[r²SCAN] GaAlAs2 (P-4m2) with Si on 12.5% of the Al sites (1.4×10²¹ cm⁻³), ordered alloy, periodic array of neutral dopants, at the undoped r2SCAN lattice, site symmetry -42m (remark: not checked against measurements): average Si nearest-neighbor distance = 2.397 angstrom, Si off-centering distance = 0.00 angstrom, average bond length of the replaced host atom before doping = 2.454 angstrom
[r²SCAN] Si-substituted AlAs (F-43m, Al-site dopant fraction 6.25%, dopant concentration 1.4×10²¹ cm⁻³), neutral dopant in a -43m configuration, repeated periodically, cell clamped at the dopant-free r2SCAN lattice (remark: not checked against measurements): average Si nearest-neighbor distance = 2.418 angstrom, Si off-centering distance = 0.00 angstrom, average bond length of the replaced host atom before doping = 2.459 angstrom
[r²SCAN] orthorhombic Pmc2₁ MgZnO2 with Si at 2.6×10²¹ cm⁻³ on 12.5% of Zn sites, ordered alloy, periodic array of neutral dopants, at the undoped r2SCAN lattice, site symmetry m (remark: not checked against measurements; the host is distorted throughout the cell): average Si nearest-neighbor distance = 1.752 angstrom, min. NN distance of Si = 1.692 angstrom, longest first-neighbour distance around the silicon atom = 1.796 angstrom, Si off-centering distance = 0.13 angstrom, average bond length of the replaced host atom before doping = 1.982 angstrom, ⟨Δa/a⟩ expected on full cell relaxation = -0.149 %